Calculated properties

Within r2SCAN+rVV10, the lithium manganese gold telluride LiMnAuTe₂ [P3m1, No. 156] is found to have a density of 7.11 g/cm³, an energy above competing phases of 74 meV/atom and a cohesive energy of 3.30 eV/atom.
Within r2SCAN+rVV10, NiSbS [P213] is found to have a density of 6.84 g/cm³, an energy above competing phases of -25 meV/atom, a cohesive energy of 3.97 eV/atom and a states at Fermi level of 0.40 per eV per atom. Experiment gives it a density of 6.7 g/cm³ (ullmannite).